PBE run on wolframite nickel(II) tungstate finished: E_f = -1.67 eV/atom [experiment: formation enthalpy -1128 kJ/mol, or -1.9482 eV/atom (298 K)]
r2SCAN run on potassium tetraperoxovanadate (K3V(O2)4) (I-42m, No. 121) finished: E_f = -1.43 eV/atom
r2SCAN run on Mn18Al19Si17 (P4mm) finished: E_f = -0.30 eV/atom
r2SCAN+U run on CuNiF4 (Cmmm, No. 65) finished: E_f = -2.04 eV/atom
r2SCAN+D4 run on cadmium(II) hydroxide (Cd(OH)2) (Fdd2, No. 43) finished: E_f = -1.16 eV/atom [experiment: Cd(OH)2 (hexagonal, P-3m1): formation enthalpy -561 kJ/mol (298 K)]
r2SCAN run on W2OsB2 (Pnnm, No. 58) finished: E_f = -0.27 eV/atom
r2SCAN run on Cu2Mg3Ni2O8 (P-1, No. 2) finished: E_f = -1.74 eV/atom
PBE run on Ba2Be2Al2O7 (R-3m, No. 166) finished: E_f = -2.83 eV/atom